cubic diamond (carbon), beryllium–vacancy pair, charge -1, spin 1/2, about Cs symmetry, nucleus: C with 4 C at 1.51 to 1.55 Å, 1.51 Å from the atom with the most spin | HSE06 | A$_{iso}$(¹³C) -18.0 MHz | dipolar ¹³C hyperfine coupling constant T (A∥ = a$_{iso}$ + 2T) 1.07 MHz | net spin within the atom's Voronoi cell -0.004 electrons | l = 0 projected spin population in the atom's PAW sphere -0.003 electrons | p-projected spin magnetization within the atom's PAW sphere -0.012 electrons
4H-carborundum, molybdenum-on-silicon substitution, 4H polytype, charge +1, spin 1/2, on the quasi-cubic site of Si, about Cs symmetry, nucleus: C with 3 Si at 1.88 to 1.91 Å and 1 Mo at 1.98 Å, 1.98 Å from the atom with the most spin, mean of 2 alike | DD-PBE0 on HSE06 geometries | A$_{iso}$(¹³C) -12.5 MHz | dipolar ¹³C hyperfine coupling constant T (A∥ = a$_{iso}$ + 2T) 2.04 MHz | net spin within the atom's Voronoi cell 0.019 electrons